First-principles data

Q: What does r2SCAN+U give for W(AsO3)(AsO4) (space group P-3)?
A: The volume is 14.7 Å³ per atom.